First-principles data

Crystal  Space group  System  Theory  Remark  Result
a-InGaO (In:Ga = 1:2)  -  O atom (bonded to 3 Ga at 1.82 to 2.06 Å), melt-quench model no. 6, without defects  r²SCAN with semicore states  such values missed their lab check; a learned potential made the glass; the sign means little, as η is near 1  quadrupole coupling C_Q of ¹⁷O -4.95 MHz
CuCl(110) surface  -  reaction Cu* + Cl* + CH3SH(g) → Cu(SCH3)* + HCl(g) at a top Cu atom (originally bonded to 3 Cl), lateral cell area of 1.60 nm²  RPBE//r²SCAN+rVV10  not checked against measurements; the whole slab distorted, so it may not be the real surface  reaction energy of the ligand's uptake -0.26 eV
hafnon (HfSiO4)  -  C replacing Hf (CHf)  HSE  -  distance from the C atom to its nearest neighbour, O (charge 0) 1.27 Å; displacement of the C atom from the lattice site (charge 0) 1.45 Å; distance from the C atom to its nearest neighbour, O (charge -1) 1.37 Å; displacement of the C atom from the lattice site (charge -1) 1.15 Å; distance from the C atom to its nearest neighbour, O (charge -2) 1.39 Å; displacement of the C atom from the lattice site (charge -2) 0.89 Å
GeCl4 on Si(111) whose top Si atoms each carry one H  -  undissociated, 0.87 molecules/nm²  r²SCAN+rVV10  not checked against measurements  adsorption energy (negative if bound) -0.28 eV
amorphous In-Ga oxide (In:Ga = 3:1)  -  O atom (bonded to 3 In and 1 Ga; 2.92 Å from the defect) at an O vacancy (charge +2; the missing O was bonded to 3 In and 1 Ga; nearest metals In at 2.1 Å, Ga at 2.4 Å, In at 2.5 Å, In at 2.7 Å and Ga at 3.3 Å)  LAK on r²SCAN geometries  such values missed their lab check; a learned potential made the glass  quadrupole coupling C_Q of ¹⁷O 1.87 MHz
gas-phase ion-pair formation e⁻ + SbMe2(NiPr2) → SbMe(NiPr2)⁺ + CH3⁻ + e⁻  -  -  PBE0-D3(BJ)//ωB97X-D3(BJ)  not checked against measurements  thermochemical threshold energy at 0 K 8.62 eV
gaseous Mg(O2CH)2  -  name: bis(formato)magnesium  G0W0@ωB97X-D3(BJ)//ωB97X-D3(BJ)  not checked against measurements  binding energy of occupied level 8 (counted from the highest, with levels of like energy grouped) 31.0 eV; binding energy of occupied level 9 (counted from the highest, with levels of like energy grouped) 34.0 eV
Mo/o-Hf0.5Zr0.5O2/Mo stack in short circuit ((001)-oriented Pca2_1 film, (110)-oriented metal)  -  8 cation planes thick, ordered alloy, bcc Mo strained to fit the film, abrupt single-domain model, polarization counted from cubic fluorite, with Zr in place of all the outermost cations at its top interface, at the top electrode  PBEsol with a finer k-mesh on r²SCAN+rVV10 geometries  the same calculation in r2SCAN+rVV10 missed its lab check; includes any change in the interface's bonding  change in the electron barrier on polarization switching (pointing away from the electrode minus toward it) -0.38 eV
a-GaZnO (Ga:Zn = 2:1)  -  Ga atom (bonded to 4 O at 1.83 to 1.89 Å) (the 2nd highest in coupling of 3 such), melt-quench model no. 7, without defects  LAK on r²SCAN geometries  such values missed their lab check; a learned potential made the glass  quadrupole coupling C_Q of ⁷¹Ga 12.3 MHz
product-side complex in the gas-phase protolytic ligand exchange WOF4 + HBr → WOBrF3 + HF  -  spin-zero state  PBE0-D3(BJ)//ωB97X-D3(BJ)  not checked against measurements  enthalpy at 298 K relative to the separated reactants -8.4 kJ/mol
Hf1 O4 Zr1  Pc  complex of C replacing O and Ga replacing Hf (CO–GaHf), polar orthorhombic phase, Hf and Zr in alternate (001) planes, charge +1, on the O site with 2 Hf at 2.12 to 2.24 Å and 2 Zr at 2.15 to 2.26 Å, atom: Ga with 4 O at 1.86 to 2.05 Å and 1 C at 1.93 Å, part of the defect  PBEsol ΔSCF on r²SCAN geometries  such values missed their lab check, which had only other elements  core-level Ga 2p binding-energy shift (relative to Ga on Hf's site at charge -1) -0.34 eV
anatase TiO2  I41/amd  interstitial Ru, in the lowest form on its migration path  GGA-PBEsol  a rival form or path lies close; not checked against measurements  relaxation volume (charge +4, Fermi level at the valence band top) 16.5 Å³; relaxation volume (charge +4, Fermi level at the conduction band bottom) 11.7 Å³
alpha-Al2O3  R-3c  complex of Cl replacing O and Ga replacing Al (ClO–GaAl), charge 0, spin 1/2, about C1 symmetry, nucleus: Al with 5 O at 1.78 to 2.00 Å and 1 Cl at 2.13 Å, 4.18 Å from the atom with the most spin  PBEsol on HSE06 geometries  this charge is never the stable one; the isotropic part lacks core polarization  isotropic ²⁷Al hyperfine coupling a 15.4 MHz; axial ²⁷Al hyperfine coupling b (A∥ = a + 2b) 0.63 MHz
a-InZnO (In:Zn = 1:2)  -  O atom (bonded to 1 In and 3 Zn; 3.14 Å from the defect) at an O vacancy (charge 0; the missing O was bonded to 3 Zn; nearest metals Zn at 1.5 Å, Zn at 1.7 Å, Zn at 1.7 Å, Zn at 2.9 Å and Zn at 3.2 Å)  r²SCAN  not checked against measurements; a learned potential made the glass; with the core hole its sign may differ  initial-state O 1s binding-energy shift (relative to its element's mean in the defect-free film) 0.20 eV; initial-state O 1s binding-energy shift (relative to the same atom without the defect) 0.01 eV
the gas-phase ligand exchange MnCp2 + AlH3 → MnHCp + AlH2Cp  -  -  r²SCAN-D4//ωB97X-D3(BJ)  not checked against measurements; a ground state's spin is unsure  reaction enthalpy at 298 K 18.7 kJ/mol
amorphous InGaZnO_x (In/Ga/Zn molar ratio 2/1/3)  -  O atom (bonded to 4 Zn; 3.35 Å from the defect) at an O vacancy holding two H (charge +2; as one H on metal and a hydroxyl; the missing O was bonded to 2 In and 2 Zn; nearest metals In at 2.1 Å, In at 2.2 Å, Zn at 2.6 Å, Zn at 3.1 Å and Zn at 3.2 Å)  r²SCAN  such values missed their lab check; a learned potential made the glass  quadrupole coupling C_Q of ¹⁷O -2.47 MHz; field-gradient asymmetry η 0.64
Pd at the coincidence-site interface formed by joining Mo(110) to Ru(0001)  -  one solute per 1.05 nm² of interface, lattice-matched at 15:16 surface cells with a 24.7° twist, mismatch strain of 3% and 0.9% taken up by Ru  r²SCAN  this method missed its lab check; an idealized interface, with no sites tried inside the Ru  Rice-Wang change in the work of separation per solute atom (negative if embrittling) (solute on the Ru fracture surface) -0.02 eV; change in the work of separation per area (solute on the Ru fracture surface) 0.00 J/m²
pristine β-Ga2O3(010)  -  surface Ga atom (bonded to 3 O, and to Cl of the adsorbate; level with the adsorbate-free surface's top heavy atom) beside reacted BCl3 (split into BCl2 (on Ga and O) and Cl (on Ga)), areal coverage of 0.73 per square nanometer  HSE06 ΔSCF on r²SCAN+rVV10 geometries  its lab check passed, but had no case like this; the surface is metastable, as it has a lower form; its calibration, in a metal, may not carry over; other products may be lower  core-level Ga 2p3/2 binding energy (from the vacuum level of the adsorbate-free surface, calibrated to one measured line) 1124.30 eV
Al1 N1  P63mc  V replacing Al at an edge-type threading dislocation with an a-type Burgers vector, Burgers vector 1/3⟨11-20⟩, line along [0001], glide plane (1-100), core structure: 4 ring, one defect per 10.0 Å of line  r²SCAN  not checked against measurements  transition level above the bulk valence band (+2/+1, at the core) 1.20 eV; transition level above the bulk valence band (+1/0, at the core) 1.70 eV; transition level above the bulk valence band (0/-1, at the core) 2.92 eV; transition level above the bulk valence band (+2/+1, in the bulk) 1.16 eV; transition level above the bulk valence band (+1/0, in the bulk) 2.00 eV; transition level above the bulk valence band (0/-1, in the bulk) 4.18 eV
InGaZnO4 (R3m) with P on 11.1% of the Zn sites (1.4×10²¹ cm⁻³)  -  crystal with Ga and Zn in separate layers, periodic array of neutral dopants, at the undoped r2SCAN lattice, site symmetry m, no spin-orbit coupling  LAK on r²SCAN geometries  not checked against measurements; the host is distorted throughout the cell; another form is close in energy, and other methods may prefer it  dopant scattering potential for electrons (rms matrix element times cell volume, between states 0.73 Å⁻¹ apart and 1.51 eV from the band edge) 35 eV Å³
As1 B1  F-43m  (111) biaxial tension, equal in-plane strains, zero out-of-plane normal stress  r²SCAN  -  biaxial modulus (at small strain) 377 GPa
polar orthorhombic HfO2  Pca21  complex of an O self-interstitial and an O self-interstitial (O_i–O_i), charge +2, at a 3-fold site of O, C1 symmetry, local vibrational mode: the 3rd highest of 3, mainly a stretch of O-O  PBEsol at r²SCAN's lattice  its lab check passed, but had no case like this  harmonic wavenumber 824 cm-1
gas-phase dissociation Co(acac)(C4H6) → Co(C4H6) + acac  -  acac: acetylacetonato, ligand: butadiene  PBE0-D3(BJ)//ωB97X-D3(BJ)  not checked against measurements; a ground state's spin is unsure  bond dissociation energy at 0 K 4.27 eV
β-Si3N4(0001) with OH and NH coverages of 6.0 and 6.0 nm⁻²  -  etch step (*N)2(*NH)Si(OH) + HF(g) + NH3(g) → (*N)2SiF(OH)···*NH2 + NH3(g) (HF adding across the Si-N back bond (to *NH), with NH3 as the proton's relay), periodic slab with a lateral area of 1.50 nm²  r²SCAN+rVV10  this method missed its lab check on barriers; a higher saddle may lie on the way; a lower path may exist; a proton is already shared or passed in the adsorbed state; the saddle covers only a later part of the step; the surface is metastable, as it has a lower form  activation barrier (from the adsorbed state) 1.60 eV; overall barrier (largest rise from any state to a later one, desorption included) 1.90 eV
reaction SiH4* + Cl* → SiH3* + HCl* on Si-terminated MnP-type RhSi(011) (axes b < a < c) precovered with 8.8 Cl per nm²  -  simulation cell of 1.58 nm² in the surface plane  RPBE//rev-vdW-DF2  DFT didn't follow the whole path; it binds differently on the clean surface  energy of the transition state less that on the clean surface, both relative to the gas 1.71 eV
amorphous InGaZnO_x (In/Ga/Zn molar ratio 1/1/4)  -  Zn atom (bonded to 5 O at 1.91 to 2.46 Å), melt-quench model no. 6, without defects  LAK on r²SCAN geometries  such values missed their lab check; a learned potential made the glass  quadrupole coupling C_Q of ⁶⁷Zn 21.4 MHz
Ge(110) with a single hydrogen atom chemisorbed on each first-layer germanium atom  -  etch step (*Ge)GeF3 → *GeF + GeF2(g) (GeF2 leaving; once the site has reacted with 2 HF), periodic slab with a lateral area of 1.36 nm²  r²SCAN+rVV10  -  zero-point correction to the activation barrier -0.04 eV
Re_1 on Cu(110)  -  -  r²SCAN+rVV10  this method missed its lab check on barriers; the adatom is metastable, as it's lower once it enters or rearranges the surface; functionals disagree on its spin  hopping diffusion barrier in the second easiest direction 1.601 eV; barrier for exchange with a surface atom 0.103 eV
bare Co(0001)  -  ordered monolayer of the thiol C12H26S (R-SH → RS* + ½ H2, R = dodecyl), 4.76 molecules per nm², 1 per cell  optB88-vdW on rev-vdW-DF2 geometries  not checked against measurements  reaction energy per molecule (from the uncoated surface and the gas, negative if favourable) -2.99 eV
an O vacancy with added H and OH near the interface of nitrided SiO2 on the polar faces of 4H-SiC  -  0.9 Å into the amorphous SiO2 from interface 1, the Si face, (0001), of 4H-SiC against nitrided SiO2  HSE  one site in one model; its rebonding leaves an atom further out short of a bond; the defect moves or rebonds away from this site  net spin moment (charge state +1) 1 μB; largest Hirshfeld spin of one atom, on Si (charge state +1) 0.56 μB
loss of one H atom from adsorbed CH3OH to the Rh(100) surface, leaving CH3O* and H*  -  -  rev-vdW-DF2  not checked against measurements  reaction energy (each species adsorbed separately) -0.36 eV
a-InGaO (In:Ga = 1:5)  -  O atom (bonded to 3 Ga; 3.68 Å from the defect) at an O vacancy with one H 2.9 Å away (charge -1; as H on metal; the missing O was bonded to 4 Ga; the metals nearest to the vacant site are Ga at 1.4 Å, Ga at 1.5 Å, Ga at 2.4 Å, Ga at 3.5 Å and Ga at 3.8 Å)  HSE06 on r²SCAN geometries  such values missed their lab check; a learned potential made the glass; metals trap two of the electrons, and in HSE06 such forms are almost never as stable as charge +1  quadrupole coupling C_Q of ¹⁷O 6.82 MHz